Calculations on the (010) surface of Pd2Au3Sn2 [C2/m] (8.7 Å film) with HSE06 hybrid DFT (remark: doubtful: it includes the strain energy of another functional's geometry) yield a surface energy σ of 0.97 J/m^2.

With r2SCAN+SOC, we obtain for a Sn$_6$CuAu$_3$Pd$_2$(10$\bar{1}$0) slab [P$\bar{3}$m1, No. 164] (10.9 Å slab) (remark: doubtful: it includes the strain energy of another functional's geometry) a surface energy σ of 0.81 J/m^2.